Calculated properties

- RhAl [Pm-3m], Cd diffusion via vacancies, replacing aluminum, with an aluminum-site vacancy as its partner: PBEsol on r²SCAN geometries (remark: not checked against measurements; activation energies built on it missed their lab check) migration barrier in all three dimensions 2.20 eV, energy of the highest solute–vacancy exchange transition state above the lowest-energy solute–vacancy pair 2.20 eV
- gaseous VO, name: vanadium monoxide: binary-encounter-Bethe (BEB) theory on G0W0 levels//ωB97X-D3(BJ) (remark: not checked against measurements) total electron impact ionisation cross-section at 8 eV 0.0967 Å², total electron impact ionisation cross-section at 10 eV 0.535 Å², total electron impact ionisation cross-section at 12 eV 0.981 Å², total electron impact ionisation cross-section at 15 eV 1.97 Å², total electron impact ionisation cross-section at 20 eV 3.26 Å², total electron impact ionisation cross-section at 30 eV 4.76 Å²
- a-Ga-Zn-O (cation ratio Ga:Zn = 2:1), O atom (bonded to 2 Ga and 1 Zn; 3.73 Å from the defect) at an O vacancy with one H 2.2 Å away (charge -1; as H on metal; the missing O was bonded to 2 Ga and 1 Zn; the metals nearest to the vacant site are Ga at 1.2 Å, Zn at 1.9 Å, Ga at 2.4 Å, Ga at 2.7 Å and Zn at 3.1 Å): HSE06 on r²SCAN geometries (remark: such values missed their lab check; a learned potential made the glass; metals trap two of the electrons) electric quadrupole coupling constant C_Q of the O-17 nucleus 5.14 MHz
- ferroelectric orthorhombic HfO2, complex formed by Al incorporated on the Hf sublattice and an O vacancy, charge +2, spin 1/2, on the O site with 4 Hf at a mean 2.18 Å, about C1 symmetry, nucleus: O with 1 Al at 1.93 Å and 2 Hf at 2.32 to 2.50 Å, with the most spin: HSE06 (remark: the electron may be partly the host's own) ¹⁷O HFC principal value A_ii (lowest in magnitude) 67.0 MHz, intermediate-magnitude principal value of the ¹⁷O hyperfine tensor 67.9 MHz, largest-magnitude principal value of the ¹⁷O hyperfine tensor -278 MHz, core correction A_1c to the ¹⁷O Fermi-contact hyperfine coupling 99.1 MHz
- one Cl atom replacing one O atom in amorphous In-Zn oxide (In:Zn atomic ratio 1:5), at an O site with original Zn–O bond lengths of 1.94, 1.94, 2.03 and 2.14 Å: HISS (remark: a learned potential made the glass; not checked against measurements; one site in one model; includes a lasting rearrangement of the glass) energy change on filling the oxygen vacancy from ½Cl2 (charge 0 before and +1 after, Fermi level at the conduction band edge, negative if favourable) -2.91 eV, energy change on filling the oxygen vacancy from ½Cl2 (charge +2 before and +1 after, Fermi level at the conduction band edge, negative if favourable) -2.51 eV
- gaseous AlH2(SiH3), name: dihydrido(silyl)aluminium: binary-encounter-Bethe (BEB) theory on G0W0 levels//ωB97X-D3(BJ) (remark: not checked against measurements) incident electron energy at maximum ionization cross section 54 eV
- a-In-Zn-O (cation ratio In:Zn = 5:1), O atom (neighbours In at 2.06 Å (which has 5 O), In at 2.16 Å (5 O), In at 2.32 Å (6 O); 2.36 Å from the defect) at an O vacancy (charge +2; the missing O was bonded to 4 In; nearest metals In at 2.1 Å, In at 2.2 Å, In at 2.4 Å, In at 2.8 Å and In at 3.6 Å), convolved with a 1 eV broadening function, energies calibrated on the observed peak of ZnO: LAK with a full core hole on r²SCAN geometries (remark: not checked against measurements; a learned potential made the glass) O K-edge XAS peak cross-section (1st of 4 peaks) 0.80 Mb, cross section at the 2nd of 4 maxima in the O K-edge NEXAFS 0.63 Mb, O K-edge absorption cross section at the 3rd of 4 peaks 0.43 Mb, peak absorption cross section σ_peak at the oxygen K edge (4th peak out of 4) 0.42 Mb
- isolated Cu adatom at the A-type step (square microfacet) of Hf(0001): transition-state theory on RPBE with PBEsol's prefactor (remark: the same calculation in r2SCAN+rVV10 missed its lab check on barriers; the program warned about an electronic state; the slab's magnetism may be an artefact) rate constant k(25 °C) per path for hops along the step's lower edge 1.6e+06 s⁻¹, rate constant k(100 °C) per path for hops along the step's lower edge 2.9e+07 s⁻¹, rate constant k(250 °C) per path for hops along the step's lower edge 7.9e+08 s⁻¹, rate constant k(400 °C) per path for hops along the step's lower edge 4.9e+09 s⁻¹
- amorphous phase of In-Ga-Zn-O with 5:1:3 cation stoichiometry, O atom (bonded to 1 In and 3 Zn; 3.14 Å from the defect) at interstitial H (charge -1; as H on metal; nearest metals Zn at 1.7 Å, In at 1.9 Å, Zn at 2.5 Å, Ga at 2.9 Å and In at 3.2 Å): HSE06 on r²SCAN geometries (remark: such values missed their lab check; a learned potential made the glass; usually not the lowest form at this charge) electric quadrupole coupling constant C_Q of the O-17 nucleus 2.50 MHz
- α-Al2O3 [R-3c], C on O's site next to F on O's site, charge 0, spin 1/2, about C1 symmetry, nucleus: F with 2 Al at 1.84 to 1.90 Å, part of the defect, 2.71 Å from the atom with the most spin: PBEsol on HSE06 geometries (remark: in a test radical the isotropic part was over 25% off the all-electron value) ¹⁹F isotropic hyperfine interaction A_iso -8.30 MHz, anisotropic ¹⁹F hyperfine constant b (A∥ = a + 2b) 4.65 MHz
- Si DB with Si_2O backbonding near the HfSiO4/Si(001) interface, 0.7 Å into the Si from interface 1, the upper (001) face of Si against HfSiO4, total charge -1, reaction: Si-H + H in a bond of the channel → bare Si + H2: r²SCAN + harmonic transition-state theory (remark: one path at one site in one model; the bonds that change differ from those named; the H2 is bound to the site; only H's modes are counted, with one too many at the saddle; no tunnelling; the same calculation in HSE06 missed its lab check) k_H/k_D for the reverse reaction at 125 °C 2.2, k_H/k_D for the reverse reaction at 400 °C 1.6
- amorphous phase of In-Ga-Zn-O with 3:1:1 cation stoichiometry, O atom (bonded to 1 In, 2 Ga and 1 Zn; 3.99 Å from the defect) at interstitial H (charge -1; as a hydroxyl; nearest metals Zn at 2.3 Å, In at 2.4 Å, In at 2.5 Å, In at 3.0 Å and In at 3.2 Å): LAK on r²SCAN geometries (remark: such values missed their lab check; a learned potential made the glass; it may ionize in a larger cell; metals trap two of the electrons, and in HSE06 such forms are almost never as stable as charge +1) electric quadrupole coupling constant C_Q of the O-17 nucleus 3.35 MHz
- IrO2 [P42/mnm], Mg migration by the vacancy mechanism, on Ir's site, paired with a vacancy of Ir: RPBE on r²SCAN geometries (remark: not checked against measurements; a structure wasn't relaxed in its final electronic state; activation energies built on it missed their lab check) activation energy for migration in the [1-10] direction 4.41 eV, upper bound on the migration barrier for three-dimensional diffusion 4.49 eV, energy of the highest solute–vacancy exchange transition state above the lowest-energy solute–vacancy pair 2.84 eV
- anatase cell of 12 TiO2 units with B occupying 3 of the Ti sites and 1 of the interstitial sites, lowest in energy of the arrangements tried, cell shape and volume relaxed, space group P1, parent anatase cell axes with a ≤ b: r²SCAN+rVV10 (remark: not checked against measurements; includes local shifts around the defects) mean polar off-centring of titanium along the a axis 0.129 Å, b component of the average Ti polar displacement 0.016 Å, mean polar off-centring of titanium along the c axis 0.069 Å, P_ionic from formal oxidation states 22.0 μC/cm2
- HfB2 [P6/mmm], Nb migration by the vacancy mechanism, on Hf's site, paired with a vacancy of Hf: r2SCAN Bader charge on Nb at the saddle point 1.26 e, magnetic moment of Nb at the transition state 0 μB, relaxation volume ΔV_rel at the transition state 2.2 Å3, minimum Nb-B distance at the transition state 2.17 Å, minimum Nb-Hf distance at the transition state 2.72 Å
- amorphous phase of In-Ga-Zn-O with 5:1:6 cation stoichiometry, Zn atom (bonded to 4 O; 2.38 Å from the defect) at interstitial H (charge -1; as a hydroxyl; nearest metals Zn at 2.4 Å, Zn at 2.4 Å, In at 2.6 Å, In at 2.7 Å and Ga at 3.1 Å): r2SCAN (remark: not checked against measurements; a learned potential made the glass; it may ionize in a larger cell; metals trap two of the electrons, and in HSE06 such forms are almost never as stable as charge +1; without the cell's charged background, about 0.2 eV higher per unit of positive charge; with the core hole its sign may differ) Zn 1s XPS binding energy shift (initial-state approximation) referenced to the mean of all Zn sites in the defect-free film 0.08 eV, change in the atom's initial-state Zn 1s binding energy on introducing the defect 0.12 eV
- substitutional chlorine impurity (Cl_O) in amorphous Ga2O3, average over sites: r2SCAN (remark: a learned potential made the glass; not checked against measurements) Fermi level, counted upwards from the conduction band minimum, at which the ion takes two electrons and parts into a neutral O vacancy and a distant ion (charge +1) -0.17 eV
- dissociation step *SiH(CH3)3 → *SiH(CH3)2 + *CH3 on Si/Mo(110) with 10.7 Si atoms per nm² already on the surface, A = 1.12 nm²: rev-vdW-DF2 (remark: this method missed its lab check on clean surfaces' barriers) transition-state energy relative to the adsorbed reactant 1.24 eV, E_a,app (from the gas-phase reactant) 0.77 eV
- fluorine in-diffusion at the N-terminated ε-TaN(10-11) surface, F coverage 1.2 × 10¹⁴ cm⁻², on-surface → subsurface (to 2.15 Å depth), lowest-energy site for each: RPBE on rescaled rev-vdW-DF2 geometries (remark: not checked against measurements; the saddle leads to a state with a displaced host atom) overall energy barrier without zero-point correction 5.12 eV
- the aqueous cleavage of the Si-F bond of Si(OH)F2-F by water (helped by HF), 3 further explicit waters, etchant at 1 mol/L, associative path: ωB97M-V/SMD//B3LYP-D4 (remark: this method missed its lab check) electronic energy of the reactant complex relative to the isolated reactants -30.8 kJ/mol
- Re(C7H15O2)O3(s) (C7H15O2 = COC(C)(C)C(C)(C)[O-], SMILES), crystal type: molecular, space group: Pbca, formula units per cell: 8: rev-vdW-DF2 volumetric mass density 2.390 g/cm3, shortest unit-cell edge 8.231 Å, intermediate lattice parameter 10.843 Å, largest unit cell dimension 22.755 Å
- adsorbed NH on NiAl(110) (mixed Al/Ni termination, Al(CH3) precoverage 5.3 nm⁻²), A = 0.94 nm²: rev-vdW-DF2 (remark: an adsorbed state may be short-lived) net Bader charge of the adsorbate -1.31 e, work function change upon adsorption, ΔΦ -0.13 eV, highest harmonic vibrational frequency of the adsorbate 3333 1/cm
- amorphous phase of In-Ga-Zn-O with 1:2:1 cation stoichiometry, O atom (bonded to 1 In, 1 Ga and 1 Zn; 3.16 Å from the defect) at interstitial H (charge -1; as H on metal; nearest metals Zn at 1.6 Å, Zn at 1.8 Å, Zn at 2.9 Å, In at 3.3 Å and Ga at 3.5 Å): HSE06 on r²SCAN geometries (remark: such values missed their lab check; a learned potential made the glass; usually not the lowest form at this charge; includes a lasting rearrangement of the glass) electric quadrupole coupling constant C_Q of the O-17 nucleus 5.69 MHz
- Si0.5Ge0.5(100)-(2×1) with one H on each dimer atom, then H replaced by Cl at 1.6 per nm², recoil ejection of Cl from the surface, chlorine at the very top of the slab, attached through 1 Cl–Si bond, recoiling perpendicularly outward, 0 K, 1.22 nm² cell: r2SCAN chlorine–silicon bond length to the surface before the kick 2.08 Å, Bader charge on the kicked Cl atom before the kick -0.76 e
- single W adatom on a 1-ML pseudomorphic Cu overlayer on Ir(111): r²SCAN+rVV10 (remark: the added element's arrangement is assumed) minimum adatom–Cu distance at the TS of the lowest-barrier hop 2.39 Å, transition-state height above the clean surface's topmost atom, for the lowest-barrier hop 1.72 Å, Bader partial charge at the lowest-barrier hop's transition state 0.30 e, absolute Hirshfeld spin moment of the adatom at the saddle point of the easiest hop 3.16 μB
- GaN, complex formed by In incorporated on the Ga sublattice and Sn incorporated on the Ga sublattice, charge +1, atom: Sn with 4 N at 2.04 to 2.05 Å, part of the defect: r2SCAN net Bader charge on Sn in the ground state 2.00 e
- gaseous Mo(acac)3, name: tris(acetylacetonato)molybdenum: binary-encounter-Bethe (BEB) theory on Hartree-Fock orbitals with an ωB97M-V threshold (remark: not checked against measurements) total electron impact ionisation cross-section at 50 eV 42.6 Å², total electron impact ionisation cross-section at 70 eV 46.4 Å², total electron impact ionisation cross-section at 100 eV 46.2 Å², total electron impact ionisation cross-section at 200 eV 38.0 Å², total electron impact ionisation cross-section at 500 eV 22.9 Å², total electron impact ionisation cross-section at 1000 eV 14.0 Å²
- product complex of the gas-phase ligand exchange Al(C2H5)2(CH3) + Al(CH3)3 → Al(C2H5)(CH3)2 + Al(C2H5)(CH3)2, calculated as a singlet: ωB97X-D3(BJ) molar entropy at 298 K and 1 bar referenced to the isolated reactants -215.1 J/(mol K), r(Al–Al) for the extra bond between the two reactant fragments 2.55 Å, aluminum–aluminum Mayer bond order for the additional bond joining the two reactants 0.25, d(Al–C) of the additional bond between the reactants 2.13 Å, Mayer bond order (MBO) of the additional Al–C bond linking the reactants 0.60, Hirshfeld partial charge summed over the first reactant's atoms -0.15 e
- aqueous cleavage of the Si-B bond of Si(OH)3-BH3⁻ (a cluster model of boron-doped silicon) by F⁻, 3 added explicit waters, c(etchant) = 1 mol/L, direct no-adduct path instead of the lowest path located: ωB97M-V/SMD//B3LYP-D4 (remark: this method missed its lab check; continuum solvation is poor at so high a charge) ΔG‡ at 25 °C (maximum rise in G from the reactants or any prior minimum) 153.5 kJ/mol
- Au on Si's site near the interface of SiO2 on Si0.75Ge0.25(001) strained to Si, Si0.75Ge0.25 side of interface 1, d = 3.6 Å: TASK (remark: one site in one model) thermodynamic charge-state transition energy (0/-1) from the valence band top of Si0.75Ge0.25 0.01 eV
- otherwise H-covered Si(110), band of the symmetric B-H stretch of BH2 bonded to Ge (one mode per cell) at the reacting site after the step BH3(g) → BH2* + H* (at two bonded surface atoms (bare Ge and bare Ge)), 1.3 nm² cell: rev-vdW-DF2 (remark: the product may have lower forms) harmonic frequency 2515 1/cm
- amorphous phase of In-Ga-Zn-O with 2:3:1 cation stoichiometry, Ga atom (bonded to 5 O; 3.73 Å from the defect) at interstitial H (charge +1; as a hydroxyl; nearest metals Ga at 2.3 Å, Ga at 2.5 Å, Ga at 2.5 Å, Ga at 2.9 Å and Zn at 3.0 Å): LAK on r²SCAN geometries (remark: such values missed their lab check; a learned potential made the glass; includes a lasting rearrangement of the glass) C_Q(⁷¹Ga) 14.5 MHz